## amorphous In-Ga-Zn-O (In:Ga:Zn = 3:1:1), O atom (bonded to 2 In and 1 Ga; 2.74 Å from the defect) at an O vacancy holding one H (charge +1; as H on metal; the missing O was bonded to 3 In and 1 Ga; nearest metals Ga at 2.0 Å, In at 2.3 Å, In at 2.4 Å, In at 2.5 Å and In at 2.9 Å)
r²SCAN results
remark: not checked against measurements; a learned potential made the glass; without the cell's charged background, about 0.2 eV higher per unit of positive charge; with the core hole its sign may differ
initial-state O 1s binding-energy shift (relative to its element's mean in the defect-free film): 0.22 eV
initial-state O 1s binding-energy shift (relative to the same atom without the defect): 0.28 eV

## isolated system of one neutral nitrogen atom and one neutral yttrium atom, lowest-lying state found, unrestricted orbitals
scalar-relativistic r²SCAN results
net number of unpaired spins (1 Å apart): 0.00
net number of unpaired spins (1.1 Å apart): 0.00
net number of unpaired spins (1.2 Å apart): 0.00
net number of unpaired spins (1.3 Å apart): 0.00
net number of unpaired spins (1.4 Å apart): 0.00
net number of unpaired spins (1.5 Å apart): 0.00

## Ge at the Σ5 (210)[001] symmetric tilt grain boundary in fcc Cu, substituting for Cu 2.6 Å from the boundary plane, one solute atom per 0.86 nm²
r²SCAN results
remark: this method missed its lab check
segregation energy from a substitutional site in bulk Cu (negative if bound): -0.04 eV

## wurtzite Al$_{0.75}$Sc$_{0.25}$N in which Mg replaces 6.25% of the cations and 2.08% of the N sites are left vacant for charge compensation, σ = 0, Al$_{33}$Sc$_{12}$Mg$_{3}$N$_{47}$ SQS (one configuration), lowest path found for P reversal of 48 f.u., no constraint on the path
r²SCAN+rVV10 results
remark: not checked against measurements
switching barrier: 65.4 meV per formula unit

## a single Ir adatom on Co(0001) under 1.5% of biaxial tension
RPBE results
distance to the nearest Co atom (at the easiest hop's saddle): 2.32 Å
height above the clean surface's outermost atom (at the easiest hop's saddle): 1.80 Å
Bader charge (at the easiest hop's saddle): -0.49 e
magnitude of its Hirshfeld spin moment (at the easiest hop's saddle): 1.46 μB

## the reaction Ti(C2H5)Cl3* → Ti(C2H4)Cl3* + H* on Al-terminated Al3Ti(110)
RPBE//rev-vdW-DF2 results
remark: the program warned about an electronic state; further bonds break past the saddle
activation barrier from the adsorbed reactant: 0.84 eV

## Si_ad on Hf/Si-terminated HfSi(001) (FeB prototype), ideal bulk truncation, energetically most favorable termination
RPBE results
remark: the same calculation in r2SCAN missed its lab check on pure metals' adatoms; a lower path may exist; this ideal face wouldn't be stable in equilibrium
migration barrier (across [010]): 1.67 eV

## Si(100) (2×1) reconstructed surface with every dimer atom capped by one H, reaction Si-H* + Mo(MeCp)(CO)2(NO) → Si-Mo(CO)2(NO)* + MeCpH (Mo(MeCp)(CO)2(NO) = dicarbonyl(methylcyclopentadienyl)(nitrosyl)molybdenum), supercell area of 1.18 nm²
optB88-vdW//r²SCAN+rVV10 results
remark: not checked against measurements
reaction energy (from the separated reactants to the adsorbed products): 0.68 eV
reaction energy (from the separated reactants to the separated products): 1.57 eV
desorption energy of the gaseous product: 0.89 eV